DFT-LDA run on La2TiMoN4 [P-6m2], neutral Ti-on-Mo antisite, 32-atom cell, from the pure elements (remark: doubtful: it includes the strain energy of another functional's geometry) finished: ΔE_f = -2.19 eV
GGA-PBEsol run on PtNiSi2 [Pmc21], neutral Pt interstitial, 32-atom cell, from the pure elements finished: ΔE_f = 0.57 eV
PBE+D3(BJ) run on Al1 P1 S2 Se2 [#81], neutral Al-on-P antisite, 24-atom supercell, elemental reference states finished: ΔE_f = 0.35 eV
r²SCAN run on Bi1 Sb1 Se1 Te2, neutral Te vacancy (next to 2 Bi and 1 Sb) in a sheet, 20-atom supercell, elemental reference states (remark: doubtful: it includes the strain energy of another functional's geometry) finished: ΔE_f = 1.49 eV
DFT-LDA run on lacunar spinel GaNb4Se8, neutral Ga-on-Nb antisite, 26-atom supercell, elemental reference states (remark: doubtful: it includes the strain energy of another functional's geometry) finished: ΔE_f = 1.32 eV
GGA-PBEsol run on Ag1 Cu2 Sn1 [#63], neutral Ag-on-Cu antisite, 32-atom supercell, elemental reference states finished: ΔE_f = 0.09 eV
TPSS run on Al2O3 [R-3], neutral Al vacancy (site 3 of 3), 40-atom cell, Al-rich (remark: doubtful: it includes the strain energy of another functional's geometry) finished: ΔE_f = 11.17 eV
MACE-MPA-0 (machine-learned potential) run on N4 Nb2 Ta1 Zr1 [#187], neutral H at an interstitial site, 32-atom supercell, elemental reference states finished: ΔE_f = 1.03 eV
PW91 run on Mg1 O6 Zn5 [#146], neutral Zn vacancy (site 1 of 3), 24-atom supercell, elemental reference states (remark: doubtful: it includes the strain energy of another functional's geometry) finished: ΔE_f = 6.08 eV
GGA-PBEsol run on Ge1 Mg1 N2 [#156], neutral Ge-on-Mg antisite, biaxially strained by +1.6% in the (0001) plane (ordered-cell indices), supercell of 36 atoms, chemical potentials of the pure elements finished: ΔE_f = 1.61 eV
PET-OMat-S (machine-learned potential) run on Cd2SiGeAs4 [I-4], neutral Ge vacancy, 32-atom cell, from the pure elements finished: ΔE_f = 2.53 eV
WC run on Hf1 O8 Ti3 [#21], neutral Ti vacancy (site 2 of 2), 36-atom supercell, elemental reference states (remark: doubtful: it includes the strain energy of another functional's geometry) finished: ΔE_f = 15.60 eV
PET-OMat-S (machine-learned potential) run on 4H-Ge, neutral vacancy (site 1 of 2), 32-atom supercell, elemental reference states finished: ΔE_f = 2.36 eV
vdW-DF run on cubic Cs2AgInCl6, neutral Cs vacancy, 30-atom supercell, elemental reference states (remark: doubtful: it includes the strain energy of another functional's geometry) finished: ΔE_f = 5.60 eV
MACE-MPA-0 (machine-learned potential) run on CaCl2-type GeO2, neutral O vacancy, -1% biaxial (100) strain, 24-atom supercell, Ge-rich conditions finished: ΔE_f = 1.89 eV
GGA-PBEsol run on beta-tin-type InSb, neutral Sb-on-In antisite, supercell of 32 atoms, under antimony-rich conditions finished: ΔE_f = 0.25 eV